[DFT-PBEsol] monoclinic CuAg2TaSSe3 (Cm): longitudinal speed of sound in a polycrystal = 2.962 km/s, transverse speed of sound in a polycrystal = 1.638 km/s, elastic Debye temperature = 184.5 K
[DFT-PBEsol] L12 FeNi3 (Pm-3m): longitudinal speed of sound in a polycrystal = 6.349 km/s, transverse speed of sound in a polycrystal = 3.435 km/s, elastic Debye temperature = 519.6 K [measured: FeNi3 (phase not stated): Debye temperature = 400 K (calorimetric, approximate value, specific heat)]
[DFT-HSE06] CaY2O4 (Fd-3m): longitudinal speed of sound in a polycrystal = 6.678 km/s, transverse speed of sound in a polycrystal = 3.495 km/s, elastic Debye temperature = 464.5 K
[DFT-HSE06] monoclinic Pt2ZnAu (C2/c): longitudinal speed of sound in a polycrystal = 3.664 km/s, transverse speed of sound in a polycrystal = 1.425 km/s, elastic Debye temperature = 193.1 K
[DFT-PBEsol] orthorhombic Co6Mg3Al2Si (Immm): longitudinal speed of sound in a polycrystal = 7.064 km/s, transverse speed of sound in a polycrystal = 4.191 km/s, elastic Debye temperature = 607.5 K
[MACE-MPA-0 (machine-learned potential)] cubic HfRhCuAl (F-43m): longitudinal speed of sound in a polycrystal = 4.436 km/s, transverse speed of sound in a polycrystal = 1.803 km/s, elastic Debye temperature = 244.3 K
[DFT-r2SCAN] CaMg2Hg3O6 (C2/m): longitudinal speed of sound in a polycrystal = 4.147 km/s, transverse speed of sound in a polycrystal = 1.848 km/s, elastic Debye temperature = 254.5 K
[PET-OMat-S (machine-learned potential)] cubic TaPtAl (F-43m): longitudinal speed of sound in a polycrystal = 4.615 km/s, transverse speed of sound in a polycrystal = 2.384 km/s, elastic Debye temperature = 300.0 K
[MACE-MPA-0 (machine-learned potential)] PtGe2 (Fm-3m): longitudinal speed of sound in a polycrystal = 3.957 km/s, transverse speed of sound in a polycrystal = 1.701 km/s, elastic Debye temperature = 215.8 K
[DFT-PBEsol] Np4SO3 (Pm-3m): longitudinal speed of sound in a polycrystal = 4.504 km/s, transverse speed of sound in a polycrystal = 2.551 km/s, elastic Debye temperature = 340.5 K
[PET-OMat-S (machine-learned potential)] orthorhombic Al3In2P3Sb2 (Imm2): longitudinal speed of sound in a polycrystal = 4.990 km/s, transverse speed of sound in a polycrystal = 2.819 km/s, elastic Debye temperature = 313.6 K
[SevenNet-l3i5 (machine-learned potential)] cubic LaYRuCu (F-43m): longitudinal speed of sound in a polycrystal = 3.757 km/s, transverse speed of sound in a polycrystal = 1.640 km/s, elastic Debye temperature = 197.3 K
[SevenNet-0 (machine-learned potential)] cubic NbIrPb (F-43m): longitudinal speed of sound in a polycrystal = 3.625 km/s, transverse speed of sound in a polycrystal = 1.250 km/s, elastic Debye temperature = 152.7 K
[DFT-PBEsol] KMgSbBr2Cl4 (C2): longitudinal speed of sound in a polycrystal = 2.781 km/s, transverse speed of sound in a polycrystal = 1.386 km/s, elastic Debye temperature = 147.7 K
[PET-OMAD-S+D3(BJ) (machine-learned potential)] LiZrPtGa (F-43m): longitudinal speed of sound in a polycrystal = 4.784 km/s, transverse speed of sound in a polycrystal = 2.480 km/s, elastic Debye temperature = 336.0 K
[HSEsol] Na3Ag2AuC6 (C2/m): longitudinal speed of sound in a polycrystal = 4.171 km/s, transverse speed of sound in a polycrystal = 2.281 km/s, elastic Debye temperature = 288.0 K
[PET-OMat-S (machine-learned potential)] CuSn2 (Fm-3m): longitudinal speed of sound in a polycrystal = 3.461 km/s, transverse speed of sound in a polycrystal = 1.494 km/s, elastic Debye temperature = 177.0 K
[DFT-PBEsol] orthorhombic CoPt5Ni6 (Immm): longitudinal speed of sound in a polycrystal = 5.014 km/s, transverse speed of sound in a polycrystal = 2.594 km/s, elastic Debye temperature = 372.6 K
[PET-OMat-S+D3(BJ) (machine-learned potential)] triclinic AlGa5N5P (P1): longitudinal speed of sound in a polycrystal = 7.182 km/s, transverse speed of sound in a polycrystal = 4.150 km/s, elastic Debye temperature = 589.4 K
[DFT-PBEsol] TaTiW2Mo2 (I4/mmm): longitudinal speed of sound in a polycrystal = 5.154 km/s, transverse speed of sound in a polycrystal = 2.497 km/s, elastic Debye temperature = 333.6 K
[DFT-PBEsol] orthorhombic WRh2Co (Ama2): longitudinal speed of sound in a polycrystal = 5.935 km/s, transverse speed of sound in a polycrystal = 3.233 km/s, elastic Debye temperature = 455.7 K
[DFT-PBEsol] ZrNbMo2Cr4C4 (I4mm): longitudinal speed of sound in a polycrystal = 7.908 km/s, transverse speed of sound in a polycrystal = 4.484 km/s, elastic Debye temperature = 662.0 K
[DFT-r2SCAN] monoclinic InGaAl4P2Sb4 (Cm): longitudinal speed of sound in a polycrystal = 5.024 km/s, transverse speed of sound in a polycrystal = 2.875 km/s, elastic Debye temperature = 317.2 K
[PET-OMAD-S+D3(BJ) (machine-learned potential)] Cs2GeBr6 (Fm-3m): longitudinal speed of sound in a polycrystal = 2.507 km/s, transverse speed of sound in a polycrystal = 1.434 km/s, elastic Debye temperature = 151.8 K